Computed values

Q: What does scalar-relativistic r²SCAN give for the Ag–La pair (neutral atoms, isolated) (lowest electronic state found, relative to the separate atoms) (remark: not checked against measurements; r2SCAN's free La atom has a configuration that isn't the lowest in CCSD(T))?
A: The interaction energy (1.1 Å apart) is 169.2 eV, the interaction energy (1.2 Å apart) is 106.9 eV, the interaction energy (1.3 Å apart) is 68.52 eV, the interaction energy (1.4 Å apart) is 44.30 eV, the interaction energy (1.5 Å apart) is 28.69 eV and the interaction energy (1.6 Å apart) is 18.48 eV.